Relaxed structures from a DFT study of these cases:
- Sn in place of one Ti atom 1.0 Å below the Si-terminated C49-TiSi2(021) surface; axes a < c < b
- Sn in place of one Ti atom 1.3 Å below the Si-terminated C49-TiSi2(021) surface; axes a < c < b
- Sn in place of one Ti atom 4.2 Å below the Si-terminated C49-TiSi2(021) surface; axes a < c < b

They can include metastable forms, forms that only their symmetry keeps from distorting, and reference structures, such as a clean host or a free molecule. Many lattices were held, and may come from another functional. Learned potentials proposed many of the starting structures, and made any amorphous part.

A slab (48 Si, 1 Sn and 23 Ti atoms), relaxed in rev-vdW-DF2 with the first 24 atoms held:
72
Lattice="9.3262 0 0 -3.2944 8.7249 0 0 0 25.3" pbc="T T F"
Si 5.663 0.383 5.5
Si 7.674 3.291 5.5
Si 0.358 6.2 5.5
Si 3.088 2.163 5.871
Si 5.099 5.072 5.871
Si -2.217 7.98 5.871
Ti 8.273 0.728 6.526
Ti 0.958 3.636 6.526
Ti 2.968 6.545 6.526
Ti 5.544 2.615 6.798
Ti -1.771 5.523 6.798
Ti 0.239 8.431 6.798
Si 1.403 1.179 7.454
Si 3.414 4.087 7.454
Si 5.425 6.996 7.454
Si 6.144 0.051 7.824
Si 8.154 2.959 7.824
Si 0.839 5.868 7.824
Si 4.296 1.328 8.66
Si 6.307 4.237 8.66
Si -1.009 7.145 8.66
Si 9.037 0.2 9.031
Si 1.721 3.109 9.031
Si 3.732 6.017 9.031
Ti 6.913 1.672 9.696
Ti -0.404 4.578 9.702
Ti 1.605 7.484 9.696
Ti 2.176 0.646 10.012
Ti 4.185 3.553 10.012
Ti 6.191 6.466 10.009
Si 0.047 2.116 10.63
Si 2.058 5.026 10.63
Si 4.06 7.939 10.628
Si 4.786 0.99 10.998
Si 6.791 3.905 10.995
Si -0.528 6.808 10.995
Si 2.944 2.263 11.866
Si 4.962 5.165 11.869
Si -2.352 8.075 11.869
Si 7.673 1.155 12.206
Si 0.357 4.051 12.22
Si 2.357 6.955 12.206
Ti 5.56 2.608 12.859
Ti -1.788 5.534 12.862
Ti 0.251 8.418 12.859
Ti 4.829 7.407 13.115
Ti 0.8 1.58 13.154
Ti 2.825 4.51 13.154
Si 8.015 3.091 13.799
Si 0.666 5.951 13.799
Si 6.042 0.121 13.86
Si 3.482 1.891 14.18
Si 5.419 4.843 14.212
Si -1.89 7.761 14.212
Si 8.735 0.263 15.025
Si 1.653 3.155 15.005
Si 3.566 6.277 15.025
Si 6.347 2.099 15.403
Si 1.006 7.862 15.403
Si -1.061 5.032 15.496
Ti 2.19 0.653 16.007
Ti 4.184 3.537 16.007
Ti 6.1 6.529 16.024
Ti -0.489 2.536 16.251
Ti 1.476 5.377 16.251
Si 4.753 1.013 16.914
Si 6.699 3.892 17.019
Si -0.547 6.9 17.019
Si 9.194 0.13 17.308
Si 1.887 2.993 17.329
Si 3.852 5.895 17.308
Sn 3.398 8.397 18.399

A slab (48 Si, 1 Sn and 23 Ti atoms), relaxed in rev-vdW-DF2 with the first 24 atoms held:
72
Lattice="9.3262 0 0 -3.2944 8.7249 0 0 0 25.3" pbc="T T F"
Si 5.663 0.383 5.5
Si 7.674 3.291 5.5
Si 0.358 6.2 5.5
Si 3.088 2.163 5.871
Si 5.099 5.072 5.871
Si -2.217 7.98 5.871
Ti 8.273 0.728 6.526
Ti 0.958 3.636 6.526
Ti 2.968 6.545 6.526
Ti 5.544 2.615 6.798
Ti -1.771 5.523 6.798
Ti 0.239 8.431 6.798
Si 1.403 1.179 7.454
Si 3.414 4.087 7.454
Si 5.425 6.996 7.454
Si 6.144 0.051 7.824
Si 8.154 2.959 7.824
Si 0.839 5.868 7.824
Si 4.296 1.328 8.66
Si 6.307 4.237 8.66
Si -1.009 7.145 8.66
Si 9.037 0.2 9.031
Si 1.721 3.109 9.031
Si 3.732 6.017 9.031
Ti 6.915 1.673 9.694
Ti -0.406 4.576 9.706
Ti 1.602 7.485 9.696
Ti 2.178 0.647 10.009
Ti 4.184 3.556 10.015
Ti 6.19 6.462 10.008
Si 0.047 2.115 10.631
Si 2.055 5.026 10.632
Si 4.06 7.942 10.622
Si 4.79 0.997 10.997
Si 6.79 3.902 10.999
Si -0.533 6.804 10.992
Si 2.942 2.268 11.858
Si 4.966 5.161 11.875
Si -2.356 8.078 11.857
Si 7.671 1.158 12.207
Si 0.35 4.049 12.23
Si 2.354 6.958 12.202
Ti 0.244 8.429 12.837
Ti 5.56 2.603 12.882
Ti -1.791 5.528 12.871
Ti 0.799 1.584 13.148
Ti 4.834 7.411 13.102
Ti 2.824 4.514 13.155
Si 8.007 3.077 13.83
Si 0.665 5.953 13.796
Si 6.048 0.124 13.852
Si 3.466 1.91 14.174
Si 5.418 4.852 14.231
Si -1.892 7.751 14.188
Si 8.784 0.249 15.024
Si 1.632 3.181 14.994
Si 3.566 6.301 15.014
Si 0.963 7.908 15.344
Si 6.329 2.064 15.473
Si -1.05 5.029 15.547
Ti 2.148 0.677 15.941
Ti 4.161 3.549 16.02
Ti 6.099 6.54 16.05
Ti 1.489 5.419 16.22
Ti -0.499 2.514 16.305
Si 4.653 0.994 16.922
Si 6.673 3.909 17.032
Si -0.56 6.997 16.986
Si 8.966 0.101 17.325
Si 1.874 3.011 17.314
Si 3.845 6.065 17.317
Sn 1.756 7.556 18.621

A slab (48 Si, 1 Sn and 23 Ti atoms), relaxed in rev-vdW-DF2 with the first 24 atoms held:
72
Lattice="9.3262 0 0 -3.2944 8.7249 0 0 0 25.3" pbc="T T F"
Si 5.663 0.383 5.5
Si 7.674 3.291 5.5
Si 0.358 6.2 5.5
Si 3.088 2.163 5.871
Si 5.099 5.072 5.871
Si -2.217 7.98 5.871
Ti 8.273 0.728 6.526
Ti 0.958 3.636 6.526
Ti 2.968 6.545 6.526
Ti 5.544 2.615 6.798
Ti -1.771 5.523 6.798
Ti 0.239 8.431 6.798
Si 1.403 1.179 7.454
Si 3.414 4.087 7.454
Si 5.425 6.996 7.454
Si 6.144 0.051 7.824
Si 8.154 2.959 7.824
Si 0.839 5.868 7.824
Si 4.296 1.328 8.66
Si 6.307 4.237 8.66
Si -1.009 7.145 8.66
Si 9.037 0.2 9.031
Si 1.721 3.109 9.031
Si 3.732 6.017 9.031
Ti 6.912 1.666 9.697
Ti -0.404 4.578 9.694
Ti 1.61 7.487 9.697
Ti 2.171 0.642 10.002
Ti 4.187 3.558 10.002
Ti 6.196 6.463 10.025
Si 0.049 2.109 10.628
Si 2.065 5.025 10.628
Si 4.077 7.927 10.637
Si 4.78 0.994 10.987
Si 6.785 3.9 10.982
Si -0.525 6.817 10.982
Si 2.943 2.264 11.844
Si 4.994 5.138 11.94
Si -2.316 8.054 11.941
Si 7.678 1.143 12.219
Si 0.354 4.054 12.201
Si 2.369 6.955 12.219
Ti 5.538 2.62 12.836
Ti -1.769 5.521 12.828
Ti 0.232 8.435 12.836
Ti 0.807 1.602 13.128
Ti 2.807 4.496 13.128
Ti 4.843 7.398 13.171
Si 6.014 0.14 13.79
Si 8.002 3.064 13.777
Si 0.687 5.973 13.777
Si 3.47 1.899 14.17
Si 5.632 4.835 14.363
Si -1.807 7.565 14.364
Si 1.615 3.182 14.978
Si 9.017 0.214 15.06
Si 3.712 6.031 15.058
Si 6.29 2.061 15.399
Si -1.118 5.071 15.422
Si 1.021 7.929 15.399
Ti 2.172 0.72 15.985
Ti 4.115 3.53 15.984
Ti -0.562 2.574 16.206
Ti 1.415 5.433 16.206
Ti 3.523 8.311 16.254
Si 4.71 1.042 16.987
Si 6.619 3.905 16.954
Si -0.586 6.969 16.955
Si 1.787 3.063 17.311
Si 9.165 0.346 17.425
Si 3.645 5.845 17.423
Sn 6.146 6.502 18.213

A slab (48 Si, 1 Sn and 23 Ti atoms), relaxed in rev-vdW-DF2 with the first 24 atoms held:
72
Lattice="9.3262 0 0 -3.2944 8.7249 0 0 0 25.3" pbc="T T F"
Si 5.663 0.383 5.5
Si 7.674 3.291 5.5
Si 0.358 6.2 5.5
Si 3.088 2.163 5.871
Si 5.099 5.072 5.871
Si -2.217 7.98 5.871
Ti 8.273 0.728 6.526
Ti 0.958 3.636 6.526
Ti 2.968 6.545 6.526
Ti 5.544 2.615 6.798
Ti -1.771 5.523 6.798
Ti 0.239 8.431 6.798
Si 1.403 1.179 7.454
Si 3.414 4.087 7.454
Si 5.425 6.996 7.454
Si 6.144 0.051 7.824
Si 8.154 2.959 7.824
Si 0.839 5.868 7.824
Si 4.296 1.328 8.66
Si 6.307 4.237 8.66
Si -1.009 7.145 8.66
Si 9.037 0.2 9.031
Si 1.721 3.109 9.031
Si 3.732 6.017 9.031
Ti 6.909 1.665 9.703
Ti -0.403 4.579 9.7
Ti 1.608 7.487 9.698
Ti 2.171 0.645 10.006
Ti 4.186 3.558 10.006
Ti 6.196 6.466 10.019
Si 0.047 2.112 10.628
Si 2.067 5.024 10.63
Si 4.072 7.928 10.637
Si 4.775 0.993 10.994
Si 6.783 3.903 10.981
Si -0.525 6.819 10.983
Si 2.939 2.265 11.85
Si 4.982 5.148 11.914
Si -2.318 8.062 11.923
Si 7.677 1.148 12.216
Si 0.367 4.051 12.195
Si 2.369 6.948 12.207
Ti 5.522 2.636 12.835
Ti -1.765 5.52 12.824
Ti 0.235 8.427 12.855
Ti 0.806 1.607 13.137
Ti 2.811 4.5 13.142
Ti 4.838 7.398 13.146
Si 6.005 0.134 13.8
Si 8.01 3.083 13.79
Si 0.685 5.962 13.792
Si 3.447 1.907 14.182
Si 5.572 4.897 14.318
Si -1.852 7.576 14.328
Si 8.972 0.235 15.025
Si 1.606 3.178 15.006
Si 3.664 6.096 15.048
Si 6.291 2.098 15.242
Si -1.062 5.034 15.392
Si 1.035 7.891 15.392
Ti 2.149 0.671 16.023
Ti 4.092 3.564 16.01
Ti -0.579 2.508 16.203
Ti 1.426 5.426 16.236
Ti 3.526 8.384 16.282
Si 4.558 1.056 17.007
Si -0.558 6.981 17.021
Si 9.278 0.048 17.344
Si 1.764 3.024 17.332
Si 3.704 5.953 17.41
Sn 6.345 5.25 17.517
Si 6.403 2.433 17.563

A slab (48 Si, 1 Sn and 23 Ti atoms), relaxed in rev-vdW-DF2 with the first 24 atoms held:
72
Lattice="9.3262 0 0 -3.2944 8.7249 0 0 0 25.3" pbc="T T F"
Si 5.663 0.383 5.5
Si 7.674 3.291 5.5
Si 0.358 6.2 5.5
Si 3.088 2.163 5.871
Si 5.099 5.072 5.871
Si -2.217 7.98 5.871
Ti 8.273 0.728 6.526
Ti 0.958 3.636 6.526
Ti 2.968 6.545 6.526
Ti 5.544 2.615 6.798
Ti -1.771 5.523 6.798
Ti 0.239 8.431 6.798
Si 1.403 1.179 7.454
Si 3.414 4.087 7.454
Si 5.425 6.996 7.454
Si 6.144 0.051 7.824
Si 8.154 2.959 7.824
Si 0.839 5.868 7.824
Si 4.296 1.328 8.66
Si 6.307 4.237 8.66
Si -1.009 7.145 8.66
Si 9.037 0.2 9.031
Si 1.721 3.109 9.031
Si 3.732 6.017 9.031
Ti 6.921 1.653 9.711
Ti -0.414 4.584 9.7
Ti 1.625 7.483 9.711
Ti 2.185 0.651 10.009
Ti 4.184 3.542 10.009
Ti 6.198 6.461 10.007
Si 0.061 2.131 10.628
Si 2.049 5.007 10.628
Si 4.087 7.92 10.605
Si 4.759 1.008 10.987
Si 6.78 3.9 10.998
Si -0.527 6.822 10.998
Si 2.944 2.263 11.885
Si 4.953 5.147 11.902
Si -2.339 8.09 11.902
Si 7.667 1.275 12.206
Si 0.315 4.081 12.24
Si 2.243 6.919 12.206
Ti 5.541 2.604 12.873
Ti -1.806 5.547 12.886
Ti 0.248 8.438 12.873
Ti 0.808 1.633 13.166
Ti 2.779 4.484 13.166
Sn 4.728 7.477 13.431
Si 5.834 0.266 13.935
Si 7.987 3.096 13.883
Si 0.652 5.976 13.882
Si 3.454 1.911 14.256
Si 5.535 4.693 14.332
Si -1.708 7.706 14.332
Si 1.607 3.187 15.078
Si 9.075 0.382 15.194
Si 3.575 5.917 15.194
Si -1.079 5.044 15.523
Si 6.293 2.144 15.569
Si 0.944 7.897 15.569
Ti 2.146 0.728 16.135
Ti 4.098 3.552 16.135
Ti 6.11 6.522 16.056
Ti 3.496 8.329 16.304
Ti -0.562 2.601 16.354
Ti 1.39 5.424 16.354
Si 4.708 1.044 17.095
Si 6.651 4.043 17.118
Si -0.705 6.892 17.118
Si 1.804 3.051 17.415
Si 9.156 0.155 17.487
Si 3.817 5.922 17.487

A slab (48 Si, 1 Sn and 23 Ti atoms), relaxed in rev-vdW-DF2 with the first 24 atoms held:
72
Lattice="9.3262 0 0 -3.2944 8.7249 0 0 0 25.3" pbc="T T F"
Si 5.663 0.383 5.5
Si 7.674 3.291 5.5
Si 0.358 6.2 5.5
Si 3.088 2.163 5.871
Si 5.099 5.072 5.871
Si -2.217 7.98 5.871
Ti 8.273 0.728 6.526
Ti 0.958 3.636 6.526
Ti 2.968 6.545 6.526
Ti 5.544 2.615 6.798
Ti -1.771 5.523 6.798
Ti 0.239 8.431 6.798
Si 1.403 1.179 7.454
Si 3.414 4.087 7.454
Si 5.425 6.996 7.454
Si 6.144 0.051 7.824
Si 8.154 2.959 7.824
Si 0.839 5.868 7.824
Si 4.296 1.328 8.66
Si 6.307 4.237 8.66
Si -1.009 7.145 8.66
Si 9.037 0.2 9.031
Si 1.721 3.109 9.031
Si 3.732 6.017 9.031
Ti 6.887 1.686 9.684
Ti -0.428 4.595 9.684
Ti 1.607 7.485 9.68
Ti 2.177 0.644 9.992
Ti 4.17 3.56 9.996
Ti 6.185 6.475 9.996
Si 0.047 2.117 10.598
Si 2.047 5.035 10.612
Si 4.055 7.94 10.612
Si 6.753 3.928 10.975
Si 4.74 0.9 11.061
Si -0.451 6.881 11.061
Si 4.906 5.205 11.829
Si 2.953 2.211 11.879
Si -2.31 8.09 11.879
Si 7.688 1.181 12.158
Si 0.327 4.025 12.158
Si 2.239 7.049 12.229
Ti 5.512 2.644 12.827
Ti -1.81 5.543 12.827
Ti 2.79 4.521 13.114
Ti 4.799 7.426 13.114
Ti 0.778 1.612 13.154
Si 6.083 0.258 13.729
Si 0.623 5.852 13.729
Si 7.977 3.082 13.792
Si 3.4 1.894 14.183
Si 5.424 4.847 14.17
Si -1.854 7.785 14.182
Si 8.889 0.276 15.005
Si 1.599 3.221 15.005
Si 3.565 6.132 15.008
Sn 0.83 8.023 15.17
Si 6.259 2.147 15.439
Si -1.081 5.019 15.44
Ti 4.102 3.659 16.001
Ti 6.068 6.504 16
Ti 2.015 0.757 16.097
Ti -0.577 2.548 16.264
Ti 1.409 5.465 16.291
Ti 3.428 8.385 16.29
Si 6.657 3.993 17.014
Si 4.624 1.362 17.101
Si -0.928 6.828 17.102
Si 9.056 0.146 17.334
Si 1.779 3.11 17.334
Si 3.841 5.941 17.33
Si 1.079 7.849 17.949
